First-principles data

Within HISS, vanadium at the Si position neighboring a H interstitial defect in 4H-SiC (on the quasi-cubic site of Si, net spin 1 μB at charge -1 and 2 μB at charge -2) (remark: such barriers missed their lab check, and real ones can be far lower) is found to have a classical capture barrier from the configuration-coordinate curves (electron capture at charge -1) of 0.33 eV and a Marcus capture barrier (electron capture at charge -1) of 0.32 eV.